Simulation summary

crystal	space group	case	theory	remark	result
Mg5SSe4	I-4	-	HSE06	-	theoretical band gap Eg 3.78 eV
Bi2O2Te	I4/mmm	palladium atom occupying a bismuth lattice site (Pd_Bi), sublattice concentration 1/10	HSE06	-	ΔE_sub 0.51 eV
Li2MgSnSe4	Pc	-	SevenNet-0 (machine-learned potential)	-	formation energy from the elements -0.95 eV/atom
ZnO	R3m	(11-20) surface, 9.7 Å film	LDA	doubtful: it includes the strain energy of another functional's geometry	γ_surf 1.45 J m-2
cuprite Cu2O	-	rhenium atom occupying a copper lattice site (Re_Cu), sublattice concentration 1/16	HSE06	-	a-axis length 4.308 Å; ⟨d⟩ from the doped site to its 2 NNs 1.858 Å; change in average atomic volume 1.492 %
NbRh	Pmma	-	HSE06	-	electronic DOS in a window of about ±0.4 eV centered on the Fermi energy 0.712 states/eV per atom
Al3GaIn2Sb6	Pmm2	neutral missing indium atom (v_In), supercell of 48 atoms	HSE06	-	theoretical max. energy gap near EF 0.763 eV; theoretical energy separation between the highest filled and lowest empty states 0.000 eV
WN2	P6422	(10-11) surface, 15.8-Å-thick slab	HSE06	-	electron affinity χ 4.75 eV
VSr2N3	C2/c	tin atom occupying a vanadium lattice site (Sn_V), sublattice concentration 1/4	HSE06	-	theoretical max. energy gap near EF 2.084 eV; theoretical energy separation between the highest filled and lowest empty states 0.394 eV; total spin magnetic moment of the cell 1 Bohr magnetons; largest single-site spin moment (m_max) 0.337 Bohr magnetons
GaIn6ScN8	C2/m	neutral nitrogen self-interstitial (N_i), 32-atom supercell, referenced to the pure elements	r2SCAN+D3(BJ)-ATM	doubtful: it includes the strain energy of another functional's geometry	defect formation energy 2.33 eV
W2VGeSi5	I4mm	(110) surface, 6.8-Å-thick slab	r2SCAN	-	electronic DOS in a window of about ±0.2 eV centered on the Fermi energy 0.664 states/eV per atom
Ru3Ta3GeSi2	P-62m	-	PBEsol	-	formation energy from the elements -0.57 eV/atom
KMnF4	P21/c	(010) surface, 11.5 Å film	BEEF-vdW	-	magnetic moment per atom 0.67 μB per atom
Zn2NiSc3	Cmmm	-	PBEsol	-	formation energy from the elements -0.42 eV/atom
Ta2CuAl5	P4/mmm	neutral Al vacancy (next to 8 Al and 4 Ta), 32-atom cell, from the pure elements	PBEsol	-	defect formation energy 3.06 eV
Mo2WTaN4	C2	neutral missing nitrogen atom (v_N) (next to 3 Mo, 1 Ta and 2 W), supercell of 24 atoms	HSE06	-	electronic DOS in a window of about ±0.4 eV centered on the Fermi energy 0.301 states/eV per atom